Crystal, Symmetry, Functional, Remark, "E_mix (ref. TaVSn and TaVAl, both Imma) [meV per atom]"
Ta2V2AlSn, C2/m, optB86b-vdW, doubtful: it includes the strain energy of another functional's geometry, -13.55